Q: What does HSE06 give for Cd2ZnSe3 (Imm2, No. 44)?
A: The valence band complexity factor N_v*K* from HSE06 is 1.0, the HSE06 hole effective mass along the lightest direction is 0.45 m0, the largest principal hole effective mass (HSE06) is 1.01 m0, the minimum same-k energy spacing between the topmost valence band and the next near the valence band maximum in HSE06 is 0.02 eV, the assured hole Fermi surface complexity factor (HSE06) is 1.0 and the assured hole density-of-states effective mass (HSE06) is 0.66 m0.

Q: What does HSE06 give for Cu2CdSiTe2S2 (C2, No. 5)?
A: The valence band complexity factor N_v*K* from HSE06 is 1.3, the HSE06 hole effective mass along the lightest direction is 0.22 m0, the largest principal hole effective mass (HSE06) is 1.67 m0, the minimum same-k energy spacing between the topmost valence band and the next near the valence band maximum in HSE06 is 0.15 eV, the assured hole Fermi surface complexity factor (HSE06) is 1.3 and the assured hole density-of-states effective mass (HSE06) is 0.48 m0.

Q: What does HSE06 give for Cu2GaBSe4 (I-4, No. 82)?
A: The valence band complexity factor N_v*K* from HSE06 is 1.2, the HSE06 hole effective mass along the lightest direction is 0.57 m0, the largest principal hole effective mass (HSE06) is 0.77 m0, the minimum same-k energy spacing between the topmost valence band and the next near the valence band maximum in HSE06 is 0.07 eV, the assured hole Fermi surface complexity factor (HSE06) is 1.2 and the assured hole density-of-states effective mass (HSE06) is 0.78 m0.

Task: estimate the HSE06 result for B1 lead monoselenide.
Answer: valence band complexity factor N_v*K* from HSE06 3.0, HSE06 hole effective mass along the lightest direction 0.07 m0, largest principal hole effective mass (HSE06) 0.07 m0, minimum same-k energy spacing between the topmost valence band and the next near the valence band maximum in HSE06 1.58 eV, assured hole Fermi surface complexity factor (HSE06) 3.0 and assured hole density-of-states effective mass (HSE06) 0.16 m0

Q: What does HSE06 give for Ag2HgGeSe2S2 (C2)?
A: The valence band complexity factor N_v*K* from HSE06 is 0.9, the HSE06 hole effective mass along the lightest direction is 0.81 m0, the largest principal hole effective mass (HSE06) is 1.19 m0, the minimum same-k energy spacing between the topmost valence band and the next near the valence band maximum in HSE06 is 0.07 eV, the assured hole Fermi surface complexity factor (HSE06) is 0.8 and the assured hole density-of-states effective mass (HSE06) is 0.82 m0.

Task: estimate the HSE06 result for AgCuGa2Te2Se2 (C2).
Answer: valence band complexity factor N_v*K* from HSE06 1.0, HSE06 hole effective mass along the lightest direction 0.25 m0, largest principal hole effective mass (HSE06) 0.82 m0, minimum same-k energy spacing between the topmost valence band and the next near the valence band maximum in HSE06 0.07 eV, assured hole Fermi surface complexity factor (HSE06) 1.0 and assured hole density-of-states effective mass (HSE06) 0.42 m0

Q: What does HSE06 give for Al8SbAs7 (F-43m)?
A: The valence band complexity factor N_v*K* from HSE06 is 2.0, the HSE06 hole effective mass along the lightest direction is 0.50 m0, the largest principal hole effective mass (HSE06) is 0.50 m0, the minimum same-k energy spacing between the topmost valence band and the next near the valence band maximum in HSE06 is 0.00 eV, the assured hole Fermi surface complexity factor (HSE06) is 2.0 and the assured hole density-of-states effective mass (HSE06) is 0.79 m0.

Task: estimate the HSE06 result for kesterite AgCuZnSnSe4.
Answer: valence band complexity factor N_v*K* from HSE06 1.0, HSE06 hole effective mass along the lightest direction 0.68 m0, largest principal hole effective mass (HSE06) 0.77 m0, minimum same-k energy spacing between the topmost valence band and the next near the valence band maximum in HSE06 0.03 eV, assured hole Fermi surface complexity factor (HSE06) 1.0 and assured hole density-of-states effective mass (HSE06) 0.76 m0

Task: estimate the HSE06 result for Sr2AuSb (Fm-3m, No. 225).
Answer: valence band complexity factor N_v*K* from HSE06 11.7, HSE06 hole effective mass along the lightest direction 0.16 m0, largest principal hole effective mass (HSE06) 0.16 m0, minimum same-k energy spacing between the topmost valence band and the next near the valence band maximum in HSE06 1.10 eV, assured hole Fermi surface complexity factor (HSE06) 11.7 and assured hole density-of-states effective mass (HSE06) 0.82 m0

Q: What does HSE06 give for CuGa2AsTe2 (I-4m2, No. 119)?
A: The valence band complexity factor N_v*K* from HSE06 is 0.7, the HSE06 hole effective mass along the lightest direction is 0.31 m0, the largest principal hole effective mass (HSE06) is 0.48 m0, the minimum same-k energy spacing between the topmost valence band and the next near the valence band maximum in HSE06 is 0.10 eV, the assured hole Fermi surface complexity factor (HSE06) is 0.7 and the assured hole density-of-states effective mass (HSE06) is 0.29 m0.

Task: estimate the HSE06 result for ordered CdTe0.875S0.125 (F-43m, No. 216).
Answer: valence band complexity factor N_v*K* from HSE06 1.9, HSE06 hole effective mass along the lightest direction 0.54 m0, largest principal hole effective mass (HSE06) 0.54 m0, minimum same-k energy spacing between the topmost valence band and the next near the valence band maximum in HSE06 0.00 eV, assured hole Fermi surface complexity factor (HSE06) 1.9 and assured hole density-of-states effective mass (HSE06) 0.83 m0

Task: estimate the HSE06 result for sulvanite Cu3NbTe4 (P-43m, No. 215).
Answer: valence band complexity factor N_v*K* from HSE06 2.0, HSE06 hole effective mass along the lightest direction 0.46 m0, largest principal hole effective mass (HSE06) 0.46 m0, minimum same-k energy spacing between the topmost valence band and the next near the valence band maximum in HSE06 0.00 eV, assured hole Fermi surface complexity factor (HSE06) 2.0 and assured hole density-of-states effective mass (HSE06) 0.72 m0